Calculated properties

formula  space group  functional  remark  ΔE<sub>mix</sub> vs. Pm MgCd<sub>3</sub>S<sub>3</sub>Se and Pm MgCd<sub>3</sub>Te<sub>3</sub>Se [meV atom⁻¹]
MgCd<sub>3</sub>Te<sub>2</sub>SSe  Pm  r²SCANh+SOC  doubtful: it includes the strain energy of another functional's geometry  3.316